Mn2AuZn (space group P4/mmm, no. 123), uniaxial strain ε = +1.5% along [110] by WC (remark: not the ground state) -> DOS near EF (about ±0.2 eV) 0.585 states/eV per atom, mean Fermi speed 4.652 10⁵ m/s, near-EF spin polarization -43.55 %, largest single-site spin moment (m_max) 3.753 Bohr magnetons